First-principles data

## ScWN3 (P2_1/m, #11), C replacing N, Wyck. 2e, frac. coords [0.63, 0.25, 0.11]
r²SCAN with HSE06 band edges results
remark: further charges may be stable
emission width at 300 K (electron capture at charge 0): 0.40 eV